Formula, Case, Theory, Remark, Result, experiment
ZrRu(111) deposited on InSbS3(001), -, r2SCAN+rVV10, this method failed a lab check: work of separation, ideal work of separation (W_sep) 2.92 J/m², -
"AlInP2(001) [zincblende (100)]/ZnSiAs2(100) junction, lattice match 4", -, r2SCAN+rVV10 with dielectric-dependent hybrid r2SCAN band edges, not checked against measurements, valence-band offset (AlInP2 minus ZnSiAs2) -0.60 eV; conduction-band offset (AlInP2 minus ZnSiAs2) 0.00 eV, -
In0.5625Ga0.4375P0.375Sb0.625/GaSb heterostructure on GaSb(001), -, HSE06 with spin–orbit coupling, -, valence-band offset (In0.5625Ga0.4375P0.375Sb0.625 minus GaSb) -0.236 eV; calculated band gap of GaSb 0.589 eV, -
amorphous Zn0.9Ta0.1O1.15/4H-SiC interface, -, r2SCAN meta-GGA, a learned potential made the glass, insulator mass density ρ 5.888 g/cm3; optical permittivity of the dielectric 4.140, -
BaBr2(100) deposited on FeSi(100), -, r2SCAN+rVV10, -, ideal work of separation (W_sep) 0.71 J/m²; minimum interfacial distance 2.44 angstrom; interface dipole potential 0.17 eV, -
amorphous Nb2Sr2O7/Si interface, -, dielectric-dependent PBE0, a learned potential made the glass; this method failed its lab check, calculated forbidden gap width of the dielectric 5.907 eV, -
Sc3Pt electrode on amorphous ZrO2, -, r2SCAN meta-GGA, a learned potential made the glass, "Φm,vac (separated metal slab) 3.179 eV; unrelaxed W_sep 4.358 J/m²", -
Pa-3 CuS2(100) on Pm-3m BaZrO3(100), -, r2SCAN+rVV10, -, minimum interfacial distance 2.83 angstrom; interface dipole potential 0.08 eV, -
TiSi2(001) [Cmcm] deposited on rhombohedral MoS2(0001), -, r2SCAN+rVV10, -, minimum interfacial distance 2.55 angstrom; interface dipole potential -0.19 eV, -
film of Pt2Si(100) on Sm2O2S(01-11), -, r2SCAN+rVV10 with HSE06 band edges, this method failed a lab check: a barrier's change between two metals on one substrate; 4f levels left out, electron Schottky barrier 1.51 eV; hole Schottky barrier 2.43 eV, -
Au on GaSb(001), -, r2SCAN with HSE06 band edges, this method failed a lab check: a barrier's change between two contacts on one III–V crystal; this method failed a lab check: a barrier's change between two nitrides or other such compounds on Si or Ge, electron Schottky barrier 0.43 eV; hole Schottky barrier 0.11 eV, "Au on GaSb: Schottky barrier for electrons = 0.61 eV (300 K, vacuum cleaved, C-V), Schottky barrier for holes = 0.07 eV (interface Fermi level relative to valence-band maximum)"
ML PbI2 contacted by Co(0001), -, r2SCAN+rVV10, the sheet didn't stay whole, unrelaxed work of adhesion 1.123 J/m²; interlayer distance 2.506 angstrom; work function Φ of the contact 4.916 eV; ΔE_vac on adding the sheet -0.397 eV, -
Pm-3m MgPd(110) on R-3m KPrO2(10-14), -, r2SCAN+rVV10, this method failed a lab check: work of separation, ideal work of separation (W_sep) 0.71 J/m², -
amorphous B0.9Al0.1O1.5/ML MoS2 interface, -, r2SCAN meta-GGA, a learned potential made the glass; this method failed its lab check, insulator mass density ρ 1.621 g/cm3; optical permittivity of the dielectric 1.967, -
crystalline Nb3Ru electrode on amorphous HfO2, -, r2SCAN meta-GGA, a learned potential made the glass; this method failed its lab check, effective metal work function 3.976 eV, -
Se_Ge at the NiGe(001)/Ge(001) interface, 1.03×10¹⁴ per cm², r2SCAN meta-GGA, a nearly equal site gives another shift; the Fermi level reaches a band edge; an idealized interface; this method failed its lab check, ΔSBH for electrons (doped − undoped) -0.13 eV, -
amorphous Ta0.8Sc0.2O2.3/4H-SiC interface, -, r2SCAN with hybrid band edges, a learned potential made the glass; this method failed a lab check: barrier for electrons, conduction-band offset ΔEc (barrier for electrons) 0.412 eV, -
β-Al0.5In0.25Ga1.25O3/β-(Al0.25Ga0.75)2O3 heterostructure on β-Al0.5In0.25Ga1.25O3(001), -, a dielectric-dependent hybrid with spin–orbit coupling, -, conduction-band offset (β-(Al0.25Ga0.75)2O3 minus β-Al0.5In0.25Ga1.25O3) 0.177 eV; calculated band gap of β-Al0.5In0.25Ga1.25O3 5.105 eV; calculated band gap of β-(Al0.25Ga0.75)2O3 5.294 eV, -
La0.5Bi0.5AlO3/SrZr0.5Ge0.5O3 heterostructure on LSAT(001), -, a dielectric-dependent hybrid with spin–orbit coupling, -, valence-band offset (La0.5Bi0.5AlO3 minus SrZr0.5Ge0.5O3) 0.743 eV; calculated band gap of La0.5Bi0.5AlO3 4.371 eV; calculated band gap of SrZr0.5Ge0.5O3 6.812 eV, -
I4/mcm Mo5Si3(110) on F-43m InP(110), -, r2SCAN+rVV10, this method failed a lab check: work of separation, ideal work of separation (W_sep) 2.49 J/m², -
NiAl(110)/W-terminated tungsten carbide-structured WC(0001) interface, -, r2SCAN+rVV10, -, separation work 4.27 J/m²; Wad (capped at 2γ_metal) 4.00 J/m²; contact angle 0 °; interfacial distance 2.23 angstrom, -
P63/mmc V2AlC(0001) on P-4m2 Ga2AsP(100) [zincblende (110)], -, r2SCAN+rVV10 with HSE06 band edges, this method failed a lab check: a barrier's change between two metals on one substrate, electron Schottky barrier 0.84 eV; hole Schottky barrier 0.92 eV, -
SiO2(001) [I-42d] deposited on SnO2(100), -, r2SCAN+rVV10, -, ideal work of separation (W_sep) 1.33 J/m²; minimum interfacial distance 1.67 angstrom; interface dipole potential -0.05 eV, -
Cmcm YGe(010) on I-42d CuBSe2(110), -, r2SCAN+rVV10, -, minimum interfacial distance 2.60 angstrom; interface dipole potential -1.98 eV, -
Bi on InAs(001), -, r2SCAN with HSE06 band edges, this method failed a lab check: a barrier's change between two contacts on one III–V crystal; this method failed a lab check: a barrier's change between two nitrides or other such compounds on Si or Ge, electron Schottky barrier -0.19 eV; hole Schottky barrier 0.44 eV, -
CaMg2Sb2(0001)/CdSiAs2(110) junction, -, r2SCAN+rVV10 with HSE06 band edges, -, valence-band offset (CaMg2Sb2 minus CdSiAs2) 0.24 eV; conduction-band offset (CaMg2Sb2 minus CdSiAs2) -0.04 eV, -
HfMo2 on Si(001), -, r2SCAN meta-GGA, -, specific interface energy γi 0.30 J/m², -
"film of ScSi on Si(110), with C segregated at the interface", -, r2SCAN meta-GGA, -, specific interface energy γi 1.17 J/m², -
"crystalline Zr electrode on amorphous HfSiO4, with 2 interfacial O atoms per nm²", -, r2SCAN with HSE06 band edges, a learned potential made the glass; doubtful, hole Schottky barrier 4.818 eV, -
amorphous SiO2/predominantly crystalline HfO2 with an oxide layer of 50% beryllium and 50% niobium, -, r2SCAN meta-GGA, a learned potential made the glass, shift in threshold voltage -0.103 V; extra thickness 2.241 angstrom; per-cation energy referenced to the corresponding crystalline oxide 0.267 eV, -
"I-42d ZnGeAs2(100) on F-43m ZnSe(100), fit 2", -, r2SCAN+rVV10, not checked against measurements, valence-band offset (ZnGeAs2 minus ZnSe) 1.18 eV; conduction-band offset (ZnGeAs2 minus ZnSe) 0.00 eV, -
film of ScCo2 on Ge(111), -, r2SCAN with HSE06 band edges, this method failed its lab check, electron Schottky barrier 0.39 eV; hole Schottky barrier 0.26 eV, -